Simulation summary

Si (Fd-3m) with Te on 1.85% of the Si sites (9.2×10²⁰ cm⁻³), periodic array of neutral dopants, at the undoped r2SCAN lattice, no spin-orbit coupling | LAK on r2SCAN geometries (remark: not checked against measurements) | E(lowest split CBM level, doped) − E_CBM(undoped): -0.187 eV | spectral weight (split conduction band edge, lowest level): 81 % | shift of the second-lowest split CBM level upon doping: 0.119 eV | unfolded spectral weight of the second-lowest component of the split conduction band minimum: 13 %
4H-SiC (P63mc) with Te on 2.08% of the Si sites (1.0×10²¹ cm⁻³), periodic array of neutral dopants, site beside 4 C (hexagonal), at the undoped r2SCAN lattice, site symmetry 3m, no spin-orbit coupling | TASK on r2SCAN geometries (remark: not checked against measurements; another form is close in energy, and other methods may prefer it; the conduction band edge is ill-defined) | E(lowest split CBM level, doped) − E_CBM(undoped): -1.290 eV | spectral weight (split conduction band edge, lowest level): 11 % | shift of the second-lowest split CBM level upon doping: -0.054 eV | unfolded spectral weight of the second-lowest component of the split conduction band minimum: 65 % | dopant-induced energy shift of the third-lowest level arising from conduction-band-edge splitting: 0.071 eV | spectral weight of the third-lowest level into which the conduction band edge splits: 18 %
2H-MoSe2 (space group P63/mmc) doped with 2.0×10²¹ cm⁻³ vanadium occupying 12.5% of the molybdenum sites, bulk layered structure, periodically repeated neutral impurities, r2SCAN+rVV10 lattice of the pure host, spin-orbit coupling not included | LAK on r2SCAN+rVV10 geometries (remark: not checked against measurements) | doping-induced shift of the lowest level of the split conduction band edge (minority spin): 0.102 eV | spectral weight carried by the lowest level split from the bottom of the conduction band, for minority spin: 84 % | ΔE on doping, 2nd-lowest split CBM level (minority spin): 0.214 eV | spectral weight of the second-lowest CBM-derived level (minority spin): 12 %
c-Ge (Fd-3m) at a substitutional P doping level of 6.8×10²⁰ cm⁻³ (atomic fraction 1.56%), non-SOC calculation, ordered array of neutral impurities, host at its undoped r2SCAN lattice constants, conduction band edge defined at L | DFT-r2SCAN (remark: not checked against measurements) | E(lowest split CBM level, doped) − E_CBM(undoped): -0.334 eV | spectral weight (split conduction band edge, lowest level): 12 % | shift of the second-lowest split CBM level upon doping: -0.058 eV | unfolded spectral weight of the second-lowest component of the split conduction band minimum: 84 %
4H-SiC (P63mc) doped with arsenic to 3.0×10²¹ cm⁻³ (6.25% of the carbon sites), r2SCAN cell dimensions of the dopant-free crystal, periodic neutral dopants, h site 4-fold coordinated by Si, local point group 3m, spin-orbit effects excluded | TASK on r2SCAN geometries (remark: not checked against measurements; another form is close in energy, and other methods may prefer it; its carriers are neither clearly free nor bound; the conduction band edge is ill-defined) | E(lowest split CBM level, doped) − E_CBM(undoped): -1.768 eV | spectral weight (split conduction band edge, lowest level): 14 % | shift of the second-lowest split CBM level upon doping: -0.200 eV | unfolded spectral weight of the second-lowest component of the split conduction band minimum: 14 % | dopant-induced energy shift of the third-lowest level arising from conduction-band-edge splitting: 0.058 eV | spectral weight of the third-lowest level into which the conduction band edge splits: 51 %
monoclinic β-Ga2O3 (C2/m) with 2.5% of the Ga atoms replaced by Ta (9.5×10²⁰ cm⁻³), neutral dopants periodically arranged on sites with 6-fold oxygen coordination, undoped lattice constants from r2SCAN, SOC omitted | LAK on r2SCAN geometries (remark: not checked against measurements) | lowest majority-spin CBM sublevel shift (doped minus undoped): -0.078 eV | spectral weight of the lowest-energy component of the split conduction band edge Ec for majority-spin electrons: 59 % | energy change from undoped to doped crystal for the second-lowest majority-spin sublevel of the conduction band minimum: 0.151 eV | spectral weight of the second-lowest level into which the conduction band edge splits (majority spin): 40 %
Ge (Fd-3m) with Te on 3.12% of the Ge sites (1.4×10²¹ cm⁻³), periodic array of neutral dopants, at the undoped r2SCAN lattice, no spin-orbit coupling, conduction band edge taken at L | TASK on r2SCAN geometries (remark: not checked against measurements) | E(lowest split CBM level, doped) − E_CBM(undoped): -0.571 eV | spectral weight (split conduction band edge, lowest level): 23 % | shift of the second-lowest split CBM level upon doping: -0.103 eV | unfolded spectral weight of the second-lowest component of the split conduction band minimum: 74 %
Si-doped Ge (Fd-3m, 3.12 at.% substitutional Si, 1.4×10²¹ cm⁻³), non-SOC calculation, ordered array of neutral impurities, host at its undoped r2SCAN lattice constants, conduction band edge defined at L | DFT-r2SCAN (remark: not checked against measurements) | E(lowest split CBM level, doped) − E_CBM(undoped): -0.021 eV | spectral weight (split conduction band edge, lowest level): 75 % | shift of the second-lowest split CBM level upon doping: 0.091 eV | unfolded spectral weight of the second-lowest component of the split conduction band minimum: 25 %
ZnO:Sb (P63mc, [Sb] = 2.6×10²¹ cm⁻³, 6.25% of Zn sites), periodic array of neutral dopants, at the undoped r2SCAN lattice, site symmetry 1, no spin-orbit coupling | TASK on r2SCAN geometries (remark: not checked against measurements; another form is close in energy, and other methods may prefer it; its carriers are neither clearly free nor bound; the conduction band edge is ill-defined) | E(lowest split CBM level, doped) − E_CBM(undoped): -2.395 eV | spectral weight (split conduction band edge, lowest level): 10 % | shift of the second-lowest split CBM level upon doping: 0.537 eV | unfolded spectral weight of the second-lowest component of the split conduction band minimum: 71 %
Si (Fd-3m) with N on 1.56% of the Si sites (7.7×10²⁰ cm⁻³), periodic array of neutral dopants, at the undoped r2SCAN lattice, site symmetry 3m, no spin-orbit coupling | LAK on r2SCAN geometries (remark: not checked against measurements; another form is close in energy, and other methods may prefer it) | doping-induced shift of the lowest level of the split conduction band edge (minority spin): -0.123 eV | spectral weight carried by the lowest level split from the bottom of the conduction band, for minority spin: 51 % | ΔE on doping, 2nd-lowest split CBM level (minority spin): 0.121 eV | spectral weight of the second-lowest CBM-derived level (minority spin): 21 % | shift on doping of the third-lowest level into which the conduction band edge splits (minority spin): 0.301 eV | spectral weight of the third-lowest level into which the conduction band edge splits (minority spin): 24 %
InP (space group F-43m) doped with 7.3×10²⁰ cm⁻³ Ge occupying 3.7% of the In sublattice, ordered neutral dopants, r2SCAN+rVV10 lattice parameters of the pristine host, spin-orbit coupling neglected | DFT-r2SCAN (remark: not checked against measurements; its carriers are neither clearly free nor bound; the conduction band edge is ill-defined) | E(lowest split CBM level, doped) − E_CBM(undoped): -0.369 eV | spectral weight (split conduction band edge, lowest level): 55 % | shift of the second-lowest split CBM level upon doping: 0.272 eV | unfolded spectral weight of the second-lowest component of the split conduction band minimum: 44 %
β-Ga2O3 (C2/m) with Sb on 2.5% of the Ga sites (9.5×10²⁰ cm⁻³), periodic array of neutral dopants, site beside 6 O, at the undoped r2SCAN lattice, site symmetry m, no spin-orbit coupling | LAK on r2SCAN geometries (remark: not checked against measurements; the conduction band edge is ill-defined) | E(lowest split CBM level, doped) − E_CBM(undoped): -1.020 eV | spectral weight (split conduction band edge, lowest level): 37 % | shift of the second-lowest split CBM level upon doping: 0.411 eV | unfolded spectral weight of the second-lowest component of the split conduction band minimum: 63 %
SiGe (space group F-43m) doped with 8.7×10²⁰ cm⁻³ Bi occupying 3.7% of the Si sublattice, ordered alloy, neutral dopants in a periodic supercell, undoped r2SCAN lattice parameters, without SOC | LAK on r2SCAN geometries (remark: not checked against measurements) | E(lowest split CBM level, doped) − E_CBM(undoped): -0.082 eV | spectral weight (split conduction band edge, lowest level): 89 % | shift of the second-lowest split CBM level upon doping: 0.310 eV | unfolded spectral weight of the second-lowest component of the split conduction band minimum: 9 %
InP (F-43m) with C on 6.25% of the In sites (1.2×10²¹ cm⁻³), periodic array of neutral dopants, at the undoped r2SCAN+rVV10 lattice, site symmetry 3m, no spin-orbit coupling | HSE06 on r2SCAN geometries (remark: not checked against measurements; another form is close in energy, and other methods may prefer it) | doping-induced shift of the lowest level of the split conduction band edge (minority spin): -0.369 eV | spectral weight carried by the lowest level split from the bottom of the conduction band, for minority spin: 61 % | ΔE on doping, 2nd-lowest split CBM level (minority spin): 0.121 eV | spectral weight of the second-lowest CBM-derived level (minority spin): 13 % | shift on doping of the third-lowest level into which the conduction band edge splits (minority spin): 1.315 eV | spectral weight of the third-lowest level into which the conduction band edge splits (minority spin): 11 %
3C-SiC (space group F-43m) with 0.926% of the C atoms replaced by N (4.5×10²⁰ cm⁻³), neutral dopants in a periodic supercell, undoped r2SCAN lattice parameters, without SOC | LAK on r2SCAN geometries (remark: not checked against measurements) | E(lowest split CBM level, doped) − E_CBM(undoped): -0.081 eV | spectral weight (split conduction band edge, lowest level): 33 % | shift of the second-lowest split CBM level upon doping: -0.016 eV | unfolded spectral weight of the second-lowest component of the split conduction band minimum: 67 %
c-Ge (Fd-3m) at a substitutional As doping level of 2.0×10²⁰ cm⁻³ (atomic fraction 0.463%), non-SOC calculation, ordered array of neutral impurities, host at its undoped r2SCAN lattice constants, conduction band edge defined at L | TASK on r2SCAN geometries (remark: not checked against measurements) | E(lowest split CBM level, doped) − E_CBM(undoped): -0.114 eV | spectral weight (split conduction band edge, lowest level): 23 % | shift of the second-lowest split CBM level upon doping: -0.018 eV | unfolded spectral weight of the second-lowest component of the split conduction band minimum: 75 %
2H-WS2 (space group P63/mmc) doped with 2.3×10²¹ cm⁻³ tantalum occupying 12.5% of the tungsten sites, bulk layered structure, periodically repeated neutral impurities, r2SCAN+rVV10 lattice of the pure host, spin-orbit coupling not included | HSE06 on r2SCAN+rVV10 geometries (remark: not checked against measurements) | E(lowest split CBM level, doped) − E_CBM(undoped): 0.089 eV | spectral weight (split conduction band edge, lowest level): 69 % | shift of the second-lowest split CBM level upon doping: 0.180 eV | unfolded spectral weight of the second-lowest component of the split conduction band minimum: 23 %
Nb-doped β-Ga2O3 (C2/m, 4.17% of Ga sites substituted, 1.6×10²¹ cm⁻³), uncharged dopants in a regular array, each next to 6 oxygen atoms, r2SCAN lattice as before doping, mirror-only site symmetry, SOC ignored | HSE06 on r2SCAN geometries (remark: not checked against measurements; dopant states pin the Fermi level, so the carrier count is an estimate) | lowest majority-spin CBM sublevel shift (doped minus undoped): -0.210 eV | spectral weight of the lowest-energy component of the split conduction band edge Ec for majority-spin electrons: 10 % | energy change from undoped to doped crystal for the second-lowest majority-spin sublevel of the conduction band minimum: 0.156 eV | spectral weight of the second-lowest level into which the conduction band edge splits (majority spin): 86 %
heavily gallium-doped 4H-SiC (P6_3mc) with 1.56% carbon-site substitution (7.6×10²⁰ cm⁻³), r2SCAN cell dimensions of the dopant-free crystal, periodic neutral dopants, h site 4-fold coordinated by Si, local point group 3m, spin-orbit effects excluded | HSE06 on r2SCAN geometries (remark: not checked against measurements; another form is close in energy, and other methods may prefer it) | doping-induced shift of the lowest level of the split conduction band edge (minority spin): -0.080 eV | spectral weight carried by the lowest level split from the bottom of the conduction band, for minority spin: 30 % | ΔE on doping, 2nd-lowest split CBM level (minority spin): 0.040 eV | spectral weight of the second-lowest CBM-derived level (minority spin): 66 %
4H-SiC (P63mc) with N on 2.78% of the Si sites (1.3×10²¹ cm⁻³), periodic array of neutral dopants, site beside 4 C (quasi-cubic), at the undoped r2SCAN lattice, site symmetry m, no spin-orbit coupling | HSE06 on r2SCAN geometries (remark: not checked against measurements; another form is close in energy, and other methods may prefer it) | doping-induced shift of the lowest level of the split conduction band edge (minority spin): -0.326 eV | spectral weight carried by the lowest level split from the bottom of the conduction band, for minority spin: 34 % | ΔE on doping, 2nd-lowest split CBM level (minority spin): 0.048 eV | spectral weight of the second-lowest CBM-derived level (minority spin): 27 % | shift on doping of the third-lowest level into which the conduction band edge splits (minority spin): 0.316 eV | spectral weight of the third-lowest level into which the conduction band edge splits (minority spin): 38 %
Ce-substituted InGaZnO4 (R3m, 25% of the Ga sublattice, 3.1×10²¹ cm⁻³), crystalline, Ga and Zn in distinct layers, ordered neutral dopants, lattice constants fixed at pristine r2SCAN values, SOC neglected | TASK on r2SCAN geometries (remark: not checked against measurements; dopant states pin the Fermi level, so the carrier count is an estimate) | lowest majority-spin CBM sublevel shift (doped minus undoped): -0.211 eV | spectral weight of the lowest-energy component of the split conduction band edge Ec for majority-spin electrons: 58 % | energy change from undoped to doped crystal for the second-lowest majority-spin sublevel of the conduction band minimum: 1.019 eV | spectral weight of the second-lowest level into which the conduction band edge splits (majority spin): 27 %
4H-SiC (P63mc) doped with indium to 3.0×10²¹ cm⁻³ (6.25% of the silicon sites), r2SCAN cell dimensions of the dopant-free crystal, periodic neutral dopants, h site 4-fold coordinated by C, local point group 3m, spin-orbit effects excluded | DFT-r2SCAN (remark: not checked against measurements; another form is close in energy, and other methods may prefer it; its carriers are neither clearly free nor bound) | doping-induced shift of the lowest level of the split conduction band edge (minority spin): -0.044 eV | spectral weight carried by the lowest level split from the bottom of the conduction band, for minority spin: 22 % | ΔE on doping, 2nd-lowest split CBM level (minority spin): 0.128 eV | spectral weight of the second-lowest CBM-derived level (minority spin): 31 % | shift on doping of the third-lowest level into which the conduction band edge splits (minority spin): 0.427 eV | spectral weight of the third-lowest level into which the conduction band edge splits (minority spin): 29 %
4H-SiC (P63mc) doped with tellurium to 1.3×10²¹ cm⁻³ (2.78% of the silicon sites), neutral dopants periodically arranged on quasi-cubic sites (4 C neighbors, Cs symmetry), undoped lattice constants from r2SCAN, SOC omitted | HSE06 on r2SCAN geometries (remark: not checked against measurements; another form is close in energy, and other methods may prefer it; the conduction band edge is ill-defined) | E(lowest split CBM level, doped) − E_CBM(undoped): -1.129 eV | spectral weight (split conduction band edge, lowest level): 32 % | shift of the second-lowest split CBM level upon doping: -0.109 eV | unfolded spectral weight of the second-lowest component of the split conduction band minimum: 9 % | dopant-induced energy shift of the third-lowest level arising from conduction-band-edge splitting: 0.222 eV | spectral weight of the third-lowest level into which the conduction band edge splits: 54 %
GaAs (F-43m) with a substitutional oxygen concentration of 1.4×10²¹ cm⁻³ (6.25% of the arsenic sublattice), neutral dopants in a periodic supercell, undoped r2SCAN lattice parameters, without SOC | HSE06 on r2SCAN geometries (remark: not checked against measurements; its carriers are neither clearly free nor bound; the conduction band edge is ill-defined) | E(lowest split CBM level, doped) − E_CBM(undoped): -1.274 eV | spectral weight (split conduction band edge, lowest level): 55 % | shift of the second-lowest split CBM level upon doping: 0.815 eV | unfolded spectral weight of the second-lowest component of the split conduction band minimum: 26 % | dopant-induced energy shift of the third-lowest level arising from conduction-band-edge splitting: 1.349 eV | spectral weight of the third-lowest level into which the conduction band edge splits: 14 %